First-principles data

Task: estimate the SevenNet-0 (machine-learned potential) result for AlAs3BGa in #156 (+1.6% biaxial strain in the (0001) plane, other dimensions held).
Answer: energy relative to the unstrained cell 4.798 meV/atom and mean in-plane stress, positive in tension 2.321 GPa

Task: estimate the PBE+D3(BJ) result for berndtite (tin disulfide) in #164 (+1.6% biaxial strain in the (0001) plane, other dimensions held).
Answer: energy relative to the unstrained cell 5.294 meV/atom and mean in-plane stress, positive in tension 2.362 GPa

Task: estimate the PET-MAD-S 1.6 (machine-learned potential) result for ordered Ge0.25Si0.75O2 in #10 (+3% uniaxial strain along [100], other dimensions held).
Answer: energy relative to the unstrained cell 8.496 meV/atom and uniaxial stress, positive in tension 10.71 GPa

Task: estimate the DFT-PBEsol result for Al3As2Sb in #156 (+1.5% uniaxial strain along [0001], other dimensions held).
Answer: energy relative to the unstrained cell 2.126 meV/atom and uniaxial stress, positive in tension 1.857 GPa

Task: estimate the PBE+D3(BJ) result for PbSiAs2 in R3m (-1.5% biaxial strain in the (0001) plane) (remark: doubtful).
Answer: energy relative to the unstrained cell 0.632 meV/atom

Q: What does rigid-ion Morse (force field) give for Ni4TiGeO8 in F-43m (+2.25% biaxial strain in the (111) plane)?
A: The energy relative to the unstrained cell is 11.12 meV/atom and the mean in-plane stress, positive in tension is 7.349 GPa.

Q: What does PBE+D3(BJ) give for 2H-WSe2 in P63/mmc (-4.5% uniaxial strain along [0001])?
A: The energy relative to the unstrained cell is 11.19 meV/atom and the uniaxial stress, positive in tension is -4.413 GPa.

Task: estimate the PET-OMAD-S (machine-learned potential) result for BiLi6P in #187 (-0.75% biaxial strain in the (0001) plane).
Answer: energy relative to the unstrained cell 0.588 meV/atom and mean in-plane stress, positive in tension -0.728 GPa

Task: estimate the PET-OMat-S (machine-learned potential) result for CoMgO2 in #31 (-1% biaxial strain in the (010) plane).
Answer: energy relative to the unstrained cell 1.077 meV/atom and mean in-plane stress, positive in tension -1.437 GPa

Q: What does DFT-PBEsol give for ZnSnN2 in R3m (-1% biaxial strain in the (0001) plane)?
A: The energy relative to the unstrained cell is 2.827 meV/atom and the mean in-plane stress, positive in tension is -3.241 GPa.

Q: What does DFT-PBEsol give for ordered In0.25Ga0.75N in #156 (+1% biaxial strain in the (0001) plane)?
A: The energy relative to the unstrained cell is 2.531 meV/atom and the mean in-plane stress, positive in tension is 3.404 GPa.

Q: What does DFT (LDA) give for Bi2Te2Se in R-3m (-4.5% biaxial strain in the (0001) plane)?
A: The energy relative to the unstrained cell is 32.45 meV/atom and the mean in-plane stress, positive in tension is -3.853 GPa.

Q: What does DFT-PBEsol give for LaCuOSe (lanthanum copper oxyselenide) in #129 (+1% biaxial strain in the (001) plane)?
A: The energy relative to the unstrained cell is 1.564 meV/atom and the mean in-plane stress, positive in tension is 1.482 GPa.

Q: What does DFT-PBE give for Cd2SeTe2Zn in #156 (-1.6% biaxial strain in the (10-10) plane) (remark: doubtful: it includes the strain energy of another functional's geometry)?
A: The energy relative to the unstrained cell is 10.19 meV/atom.

Q: What does DFT-PBEsol give for PbSeSnTe in #160 (-3.6% biaxial strain in the (0001) plane, other dimensions held)?
A: The energy relative to the unstrained cell is 29.25 meV/atom and the mean in-plane stress, positive in tension is -4.715 GPa.

Task: estimate the PET-OMAD-S+D3(BJ) (machine-learned potential) result for BaZnAsF in P4/nmm (-1.6% uniaxial strain along [100]).
Answer: energy relative to the unstrained cell 1.511 meV/atom and uniaxial stress, positive in tension -1.515 GPa

Q: What does PET-MAD-S 1.6 (machine-learned potential) give for cubic aluminum fluoride (-2% biaxial strain in the (001) plane)?
A: The energy relative to the unstrained cell is 10.64 meV/atom and the mean in-plane stress, positive in tension is -7.669 GPa.

Task: estimate the PET-OMAD-S+D3(BJ) (machine-learned potential) result for Al2GaInO6 in #146 (+1.6% uniaxial strain along [11-20]).
Answer: energy relative to the unstrained cell 2.311 meV/atom and uniaxial stress, positive in tension 4.864 GPa

Task: estimate the SevenNet-l3i5 (machine-learned potential) result for In2Ga2SeTe3 in Fmm2 (+5.4% shear strain between [010] and [100]).
Answer: energy relative to the unstrained cell 0.800 meV/atom and shear stress 0.247 GPa

Q: What does PET-OMat-S (machine-learned potential) give for GeSi4C4Sn in Imm2 (-3% biaxial strain in the (001) plane)?
A: The energy relative to the unstrained cell is 17.92 meV/atom and the mean in-plane stress, positive in tension is -7.234 GPa.

Q: What does DFT-PBE give for NaCl-type lithium hydride (+1.8% shear strain between [110] and [001])?
A: The energy relative to the unstrained cell is 0.399 meV/atom and the shear stress is 0.882 GPa.

Task: estimate the MACE-MPA-0+D3(BJ) (machine-learned potential) result for Cu2O in Pn-3m (-1.5% uniaxial strain along [001]).
Answer: energy relative to the unstrained cell 0.273 meV/atom and uniaxial stress, positive in tension -0.453 GPa

Task: estimate the PET-OMat-S (machine-learned potential) result for TiCoSi in P-62m (-2% uniaxial strain along [1-100]).
Answer: energy relative to the unstrained cell 3.693 meV/atom and uniaxial stress, positive in tension -4.506 GPa

Q: What does DFT-PBEsol give for AsClLaRb in #160 (+0.5% biaxial strain in the (0001) plane)?
A: The energy relative to the unstrained cell is 0.268 meV/atom and the mean in-plane stress, positive in tension is 0.301 GPa.

Q: What does DFT-PBEsol give for ordered Hf0.5Zr0.5O2 in #7 (+2.25% uniaxial strain along [001], other dimensions held)?
A: The energy relative to the unstrained cell is 4.564 meV/atom and the uniaxial stress, positive in tension is 6.359 GPa.

Q: What does EDIP (force field) give for SiC (silicon carbide) in #156 (+1.5% biaxial strain in the (10-10) plane)?
A: The energy relative to the unstrained cell is 6.990 meV/atom and the mean in-plane stress, positive in tension is 7.064 GPa.

Task: estimate the PET-MAD-S 1.6 (machine-learned potential) result for Ba3NNa in #194 (+1.5% shear strain between [0001] and [1-100]).
Answer: energy relative to the unstrained cell 0.084 meV/atom and shear stress 0.048 GPa

Task: estimate the PW91 result for CGePbSi in #156 (-1.2% biaxial strain in the (0001) plane) (remark: doubtful: it includes the strain energy of another functional's geometry).
Answer: energy relative to the unstrained cell 11.42 meV/atom

Q: What does PET-MAD-S 1.6 (machine-learned potential) give for ordered Al0.25Ga0.75N in #8 (+4.5% shear strain between [001] and [010])?
A: The energy relative to the unstrained cell is 8.213 meV/atom and the shear stress is 5.267 GPa.

Q: What does PET-MAD-S 1.6+D3(BJ) (machine-learned potential) give for InSbSeTe2 in #160 (-4.5% biaxial strain in the (0001) plane)?
A: The energy relative to the unstrained cell is 31.73 meV/atom and the mean in-plane stress, positive in tension is -3.936 GPa.

Task: estimate the DFT-PBEsol result for Mg4TeO7 in F-43m (-1.2% biaxial strain in the (001) plane).
Answer: energy relative to the unstrained cell 1.136 meV/atom and mean in-plane stress, positive in tension -1.090 GPa

Q: What does PBE+D3(BJ) give for Nb3S4Se4Ta in #156 (+3.6% biaxial strain in the (0001) plane)?
A: The energy relative to the unstrained cell is 32.11 meV/atom and the mean in-plane stress, positive in tension is 6.859 GPa.